| compound | space group | method | remark | result |
|---|---|---|---|---|
| ZnMg<sub>3</sub>Hg<sub>2</sub>S<sub>4</sub>Se<sub>2</sub> | Pm | DFT (PBEsol) | - | directionally averaged hole effective mass (harmonic mean) 0.242 m₀; Γ-point frequency of the computational cell's topmost phonon branch 336.5 cm-1; alloy formation enthalpy from the R3m parent compounds HgZn<sub>2</sub>S<sub>2</sub>Se and HgMg<sub>2</sub>S<sub>2</sub>Se 5.308 meV per atom |
| SrSbAsO6 | P312 | DFT (r2SCAN) | doubtful | directionally averaged hole effective mass (harmonic mean) 4.453 m₀ |
| CdLuAsS | R3m | mBJ | - | directionally averaged hole effective mass (harmonic mean) 1.477 m₀ |
| Al7NAs6 | R3m | DFT (r2SCAN) | - | directionally averaged hole effective mass (harmonic mean) 0.319 m₀ |
| HgLi<sub>2</sub>SiTe<sub>4</sub> | I-42m | HISS | doubtful | directionally averaged hole effective mass (harmonic mean) 0.387 m₀ |
| Zn4SSe2Te | Amm2 | DFT (PBEsol) | - | directionally averaged hole effective mass (harmonic mean) 0.216 m₀; polycrystalline shear modulus in the Voigt-Reuss-Hill approximation 28.23 GPa; polycrystalline Young's modulus (Hill) 73.61 GPa; Γ-point frequency of the computational cell's topmost phonon branch 281.9 cm-1; VRH Poisson's ratio 0.304; longitudinal sound speed in the polycrystalline material 4.367 km s⁻¹ |
| Al<sub>2</sub>CS | P-4m2 | DFT (PBEsol) | - | directionally averaged hole effective mass (harmonic mean) 0.450 m₀; polycrystalline shear modulus in the Voigt-Reuss-Hill approximation 66.66 GPa; polycrystalline Young's modulus (Hill) 168.3 GPa; elastic stiffness coefficient c<sub>11</sub> 245.9 GPa; elastic stiffness coefficient c<sub>12</sub> 26.20 GPa |
| Rb2SrCdCl6 | Fm-3m | DFT (PBEsol) | doubtful: two programs disagree under PBEsol | directionally averaged hole effective mass (harmonic mean) 1.793 m₀ |
| Al<sub>2</sub>Sr<sub>3</sub>O<sub>6</sub> | I4/mmm | DFT (PBEsol) | - | directionally averaged hole effective mass (harmonic mean) 1.048 m₀; polycrystalline shear modulus in the Voigt-Reuss-Hill approximation 74.13 GPa; polycrystalline Young's modulus (Hill) 187.2 GPa; elastic stiffness coefficient c<sub>11</sub> 207.5 GPa; elastic stiffness coefficient c<sub>12</sub> 140.3 GPa |
| AlIn<sub>4</sub>As<sub>2</sub>P<sub>3</sub> | Imm2 | AM05 | - | directionally averaged hole effective mass (harmonic mean) 0.114 m₀ |
| Zn<sub>3</sub>TeS<sub>2</sub> | I2<sub>1</sub>2<sub>1</sub>2<sub>1</sub> | DFT (r2SCAN) | - | directionally averaged hole effective mass (harmonic mean) 0.515 m₀ |
| AlYCO | R-3m | DFT (r2SCAN) | - | directionally averaged hole effective mass (harmonic mean) 0.406 m₀ |
| SnSr<sub>2</sub>S<sub>4</sub> | P2<sub>1</sub>/m | DFT (r2SCAN) | - | directionally averaged hole effective mass (harmonic mean) 0.698 m₀ |
| GaAl2As2Bi | I-4m2 | DFT (PBEsol) | doubtful: the gap is so narrow that the bands may be inverted | directionally averaged hole effective mass (harmonic mean) 0.048 m₀ |
| SrMg<sub>2</sub>SbBi | P3m1 | DFT (r2SCAN) | - | directionally averaged hole effective mass (harmonic mean) 0.223 m₀ |
| InLiSe<sub>2</sub> | P-4m2 | vdW-DF-C09 | - | directionally averaged hole effective mass (harmonic mean) 0.411 m₀ |
| ZrAg<sub>3</sub>LiSe<sub>4</sub> | P-43m | DFT (PBEsol) | - | directionally averaged hole effective mass (harmonic mean) 0.570 m₀; polycrystalline shear modulus in the Voigt-Reuss-Hill approximation 14.90 GPa; polycrystalline Young's modulus (Hill) 39.20 GPa; elastic stiffness coefficient c<sub>11</sub> 64.27 GPa; elastic stiffness coefficient c<sub>12</sub> 20.96 GPa |
| ordered Ga<sub>0.8</sub>Al<sub>0.2</sub>P | I-4m2 | DFT (r2SCAN) | - | directionally averaged hole effective mass (harmonic mean) 0.255 m₀ |
| AgNa<sub>2</sub>AsO<sub>4</sub> | I-4 | r2SCAN+D3(BJ) | - | directionally averaged hole effective mass (harmonic mean) 2.464 m₀ |
| CdNa<sub>2</sub>SiSe<sub>4</sub> | I-42m | PBEsol+D4 | - | directionally averaged hole effective mass (harmonic mean) 0.854 m₀; polycrystalline shear modulus in the Voigt-Reuss-Hill approximation 14.45 GPa; polycrystalline Young's modulus (Hill) 37.84 GPa; elastic stiffness coefficient c<sub>11</sub> 45.10 GPa; elastic stiffness coefficient c<sub>12</sub> 27.09 GPa |
| CsRb2TeF | P4/mmm | DFT (PBEsol) | - | directionally averaged hole effective mass (harmonic mean) 0.551 m₀; polycrystalline shear modulus in the Voigt-Reuss-Hill approximation 11.60 GPa; polycrystalline Young's modulus (Hill) 29.05 GPa; elastic stiffness coefficient c<sub>11</sub> 37.30 GPa; elastic stiffness coefficient c<sub>12</sub> 12.55 GPa |
| AlAuTi | F-43m | DFT (PBEsol) | doubtful | directionally averaged hole effective mass (harmonic mean) 1.839 m₀ |
| Ba2LuVO6 | Fm-3m | hybrid DFT (HSE06) | doubtful | directionally averaged hole effective mass (harmonic mean) 1.958 m₀ |
| AlGaRb<sub>2</sub>O<sub>4</sub> | I-4 | WC | - | directionally averaged hole effective mass (harmonic mean) 2.314 m₀ |
| LiSb3O4F2 | Amm2 | AK13 | - | directionally averaged hole effective mass (harmonic mean) 2.349 m₀ |
| InAuTeSe | P1 | r2SCAN+D4 | doubtful | directionally averaged hole effective mass (harmonic mean) 1.117 m₀ |
| Zn<sub>2</sub>AcPAs<sub>3</sub>N | Cm | DFT (r2SCAN) | - | directionally averaged hole effective mass (harmonic mean) 0.470 m₀ |
| Na2ScO6Br | R-3 | DFT (r2SCAN) | - | directionally averaged hole effective mass (harmonic mean) 3.314 m₀ |
| Be<sub>2</sub>K<sub>2</sub>PAs | P-6m2 | N12 | - | directionally averaged hole effective mass (harmonic mean) 0.353 m₀; polycrystalline shear modulus in the Voigt-Reuss-Hill approximation 35.47 GPa; polycrystalline Young's modulus (Hill) 84.52 GPa; elastic stiffness coefficient c<sub>11</sub> 137.2 GPa; elastic stiffness coefficient c<sub>12</sub> 30.05 GPa |
| BAl<sub>2</sub>P<sub>2</sub>Sb | P3m1 | DFT (PBEsol) | - | directionally averaged hole effective mass (harmonic mean) 0.271 m₀; polycrystalline shear modulus in the Voigt-Reuss-Hill approximation 53.12 GPa; polycrystalline Young's modulus (Hill) 133.0 GPa; elastic stiffness coefficient c<sub>11</sub> 169.1 GPa; elastic stiffness coefficient c<sub>12</sub> 50.10 GPa |
| PtCa<sub>2</sub>Se | P4/mmm | TM | - | directionally averaged hole effective mass (harmonic mean) 0.255 m₀ |
| KCsAs<sub>2</sub>O<sub>4</sub> | C2 | TASK | doubtful | directionally averaged hole effective mass (harmonic mean) 3.086 m₀ |